- O vacancy near the interface of monoclinic HfO2(001) on amorphous SiO2, 1.7 Å into the monoclinic HfO2 from interface 2, at a site bonded to 3 Hf: hybrid DFT (HSE06) (remark: one site in one model) net spin magnetic moment in charge state 0 0.00 Bohr magnetons, shortest Hf-Hf distance across the vacancy in charge state 0 3.42 Å
- the aqueous cleavage of the Sn-O bond of Sn(OH)3-OSn(OH)3 (a cluster model of SnO2) by HF2⁻, no further explicit waters, etchant at 1 mol/L, a path on which the metal first binds the new group: ωB97M-V/C-PCM//B3LYP-D4 (remark: this method missed its lab check; includes the metal's uptake of water; the metal may hold too few waters; with so few waters the separated reactants lie too high, so the etchant seems too reactive; forms with a further bridge, which can be much lower, were left out) ΔGRC relative to isolated reactants (T = 25 °C) -16.8 kJ mol⁻¹, Gibbs free energy of the first transition state (Sn-F bond formation and H transfer) relative to the separated reactants at 25 °C -14.6 kJ mol⁻¹, Gibbs free energy of the intermediate (bond intact, new non-water ligand on the metal) relative to the separated reactants at 25 °C -69.3 kJ mol⁻¹, Gibbs free energy ΔG at 25 °C of the second transition state, in which the Sn–O bond breaks and H is transferred, referenced to infinitely separated reactants 10.4 kJ mol⁻¹, product-complex free energy at 25 °C, referenced to the free reactants -83.5 kJ mol⁻¹
- dissociation step *CH2CO → *CH2 + *CO on the (211) facet of Ir: optB88-vdW//rev-vdW-DF2 (remark: not checked against measurements) reaction energy for separately adsorbed reactants and products -1.28 eV
- gaseous ZnMe(iBu), name: isobutyl(methyl)zinc: binary-encounter-Bethe (BEB) theory on Hartree-Fock orbitals with an ωB97M-V threshold (remark: not checked against measurements) total electron impact ionisation cross-section at 10 eV 0.191 Å², total electron impact ionisation cross-section at 12 eV 0.604 Å², total electron impact ionisation cross-section at 15 eV 2.12 Å², total electron impact ionisation cross-section at 20 eV 5.76 Å², total electron impact ionisation cross-section at 30 eV 11.1 Å², total electron impact ionisation cross-section at 50 eV 15.6 Å²